Compound	Symmetry	Case	Functional	Remark	Result
Cr2Ta	Fd-3m	Mo substitutional on Ta, Mo doping level: 12.5%	r2SCAN meta-GGA	-	electronic density of states near the Fermi level (within about 0.4 eV) 1.020 states/eV per atom
Mn5Si3	P63/mcm	Sb substituting for Si, 16.7% Sb	N12	-	electronic density of states near the Fermi level (within about 0.4 eV) 0.965 states/eV per atom; spin polarization ratio near the Fermi energy 0.75 %; net μ_spin per cell 20.5 μB; largest local magnetic moment (spin contribution) 3.088 μB
Ti4HfSe8Te2	P-3m1	neutral interstitial H, 45-atom host supercell	rVV10	-	electronic density of states near the Fermi level (within about 0.4 eV) 0.486 states/eV per atom
Al4ScLa	C2/m	-	r2SCAN meta-GGA	-	electronic density of states near the Fermi level (within about 0.4 eV) 0.539 states/eV per atom
Al12Pt19Pd	Cm	-	HSE06 hybrid DFT	-	electronic density of states near the Fermi level (within about 0.4 eV) 0.232 states/eV per atom
Pt3CoFe4	C2/m	-	optB86b-vdW	-	electronic density of states near the Fermi level (within about 0.4 eV) 0.955 states/eV per atom; spin polarization ratio near the Fermi energy -48.66 %; largest local magnetic moment (spin contribution) 2.847 μB
W5NbCN5	Pm	-	DFT (PBEsol)	-	electronic density of states near the Fermi level (within about 0.4 eV) 0.411 states/eV per atom
Ti2IrPtCu2Al2	P-4m2	neutral Cu vacancy (site 1 of 2), 32-atom cell	HISS	-	electronic density of states near the Fermi level (within about 0.4 eV) 0.440 states/eV per atom
Mo5W4	I4/mmm	Re substitutional on W, 1-in-12 replacement	HSE06 hybrid DFT	-	electronic density of states near the Fermi level (within about 0.4 eV) 0.450 states/eV per atom
Sr3NbAl2O9	P-3m1	neutral Sr vacancy (site 2 of 2), 45-atom cell	optB86b-vdW	-	electronic density of states near the Fermi level (within about 0.4 eV) 0.456 states/eV per atom
In2Ga2N3As	R3m	neutral N vacancy (next to 1 Ga), 32-atom cell	DFT-LDA	-	electronic density of states near the Fermi level (within about 0.4 eV) 0.131 states/eV per atom
A15 Mo3Ge	-	In substitutional on Mo, 1-in-24 replacement	HISS	-	electronic density of states near the Fermi level (within about 0.4 eV) 0.390 states/eV per atom
CrB-type NiB	-	Al substitutional on Ni, 1-in-12 replacement	DFT (PBEsol)	-	electronic density of states near the Fermi level (within about 0.4 eV) 0.386 states/eV per atom
ZnPdLa	Pnma	Ga substitutional on Zn, 1-in-8 replacement	HSE06 hybrid DFT	-	electronic density of states near the Fermi level (within about 0.4 eV) 0.533 states/eV per atom
MgScCu2	Fm-3m	Cd substituting for Mg, 1 in 8	DFT (PBEsol)	-	electronic density of states near the Fermi level (within about 0.4 eV) 0.632 states/eV per atom
Ni4CoHf	F-43m	Cu substitutional on Ni, 1-in-16 replacement	DFT (PBEsol)	-	electronic density of states near the Fermi level (within about 0.4 eV) 1.235 states/eV per atom; spin polarization ratio near the Fermi energy -48.27 %; net μ_spin per cell 8.253 μB; largest local magnetic moment (spin contribution) 1.512 μB
Mg5Sr2Si3	Cmm2	Y substitutional on Sr (12-fold site), 1-in-6 replacement	r2SCAN meta-GGA	-	electronic density of states near the Fermi level (within about 0.4 eV) 0.285 states/eV per atom
BaTeSe2	P4mm	Y substituting for Ba, 1 in 8	DFT (PBEsol)	doubtful: the average over energy may be far from the value at the Fermi level itself, and can even change the other way	electronic density of states near the Fermi level (within about 0.4 eV) 0.231 states/eV per atom
Ni2PdSi4	R-3m	Al substitutional on Si (9-fold site), 1-in-16 replacement	r2SCAN meta-GGA	-	electronic density of states near the Fermi level (within about 0.4 eV) 0.265 states/eV per atom
Pd3IrNb4Si4	Pm	Al substitutional on Si (site 4 of 4), 1-in-8 replacement	r2SCAN meta-GGA	-	electronic density of states near the Fermi level (within about 0.4 eV) 0.480 states/eV per atom
Rh4Pd	Immm	-	HSEsol	doubtful: a missing or small moment may come from starting with too little spin, or none	electronic density of states near the Fermi level (within about 0.4 eV) 0.972 states/eV per atom
In2Ni9Sc	C2/m	-	r2SCAN meta-GGA	-	electronic density of states near the Fermi level (within about 0.4 eV) 0.924 states/eV per atom; spin polarization ratio near the Fermi energy -40.07 %; largest local magnetic moment (spin contribution) 0.480 μB
2H-NbS2	P63/mmc	Br substitutional on S, Br doping level: 6.25%	r2SCAN+rVV10	doubtful: the cells may differ in a second way, such as a distortion that only some of them made, so their differences needn't come from the stated change	electronic density of states near the Fermi level (within about 0.4 eV) 0.537 states/eV per atom
Bi3TeSe3	P21/m	Mo substitutional on Bi (next to 4 Se and 2 Te), 1-in-12 replacement	DFT-LDA	doubtful: the run may have ended in a false, metastable or unconverged electronic or spin state	electronic density of states near the Fermi level (within about 0.4 eV) 0.579 states/eV per atom; net μ_spin per cell 0.000 μB; largest local magnetic moment (spin contribution) 0.000 μB
TaNb2WC3	R3m	neutral W-on-Ta antisite, 28-atom cell	r2SCAN+SOC	-	electronic density of states near the Fermi level (within about 0.4 eV) 0.411 states/eV per atom
Ta10Ga6N	P-31m	-	r2SCAN meta-GGA	doubtful: the average over energy may be far from the value at the Fermi level itself, and can even change the other way	electronic density of states near the Fermi level (within about 0.4 eV) 0.371 states/eV per atom
SnNb5	C2/m	Al substitutional on Sn, 1-in-4 replacement	DFT (PBEsol)	-	electronic density of states near the Fermi level (within about 0.4 eV) 0.863 states/eV per atom
Al4NiPt4Ru3	Cm	Au substitutional on Pt (next to 3 Al and 5 Ru), 1-in-12 replacement	r2SCAN+SOC	-	electronic density of states near the Fermi level (within about 0.4 eV) 0.675 states/eV per atom
Al2W5C3	R-3m	Mo substitutional on W (site 3 of 3), 1-in-20 replacement	DFT (PBEsol)	doubtful: the cells may differ in a second way, such as a distortion that only some of them made, so their differences needn't come from the stated change	electronic density of states near the Fermi level (within about 0.4 eV) 0.593 states/eV per atom
BaGa2Ge2	P-3m1	-	r2SCAN+D3(BJ)	-	electronic density of states near the Fermi level (within about 0.4 eV) 0.205 states/eV per atom
PtRh2YB	P2/m	La substitutional on Y, 1-in-6 replacement	GAM	-	electronic density of states near the Fermi level (within about 0.4 eV) 0.133 states/eV per atom
Ga3In5Ba2	P-4m2	-	TM	-	electronic density of states near the Fermi level (within about 0.4 eV) 0.309 states/eV per atom